Formula  Space group  Case  Method  Ionization potential (IP) [eV]
chalcopyrite copper iron sulfide(1 0 1) slab  -  outermost layer S, subsurface Fe, S and Fe, from the bulk band edges  r2SCAN  6.2
Ni2InSbO6  R3  (11-20) surface, ending in O over O and O, from the bulk band edges  HSE06  8.4
Ag₂MgS₄Si(1 1 0) slab  #82  outermost layer a half layer of AgMg, subsurface S, from the bulk band edges  HSE06  6.9
PZT 50/50 (Pb₂ZrTiO₆)  #99  (1 1 0) facet, outermost layer a half layer of Pb₂O₂, subsurface ZrTiO₄, from the bulk band edges  HSE06  6.2
AgP₁₅(1 -1 0) slab  #2  outermost layer P, subsurface 2 P, 2 P, P and P, from the bulk band edges  r2SCAN+rVV10  5.5
iron(III) hydrogen pyrophosphate (FeHP₂O₇)  #14  (0 0 1) facet, outermost layer H, subsurface Fe, from the bulk band edges  r2SCAN+U  9.8
magnesium orthogermanate (Mg₂GeO₄)  #227  (1 1 1) facet, outermost layer a half layer of Mg, subsurface 4 O, from the bulk band edges  r2SCAN  4.9
AlGa₂InO₆(0 0 1) slab  #15  outermost layer O, subsurface 2 O, from the bulk band edges  HSE06  8.2
CdC6O4Cl2·3H2O  C2/c  (011) surface, ending in O (out of OH) over H (out of OH) and Cl, from the bulk band edges  HSE06  7.0
Ba₄O₆Zr(01-12) slab  #167  outermost layer a half layer of Ba, subsurface O, from the bulk band edges  r2SCAN  3.1
petedunnite (CaO₆Si₂Zn)  -  (1 1 0) facet, outermost layer O (out of SiO₂), subsurface SiO (out of SiO₂) and O, from the bulk band edges  r2SCAN  8.2
sodium hydrogen selenate (NaHSeO₄)  #14  (1 0 -2) facet, outermost layer a half layer of O, subsurface H, from the bulk band edges  r2SCAN  8.4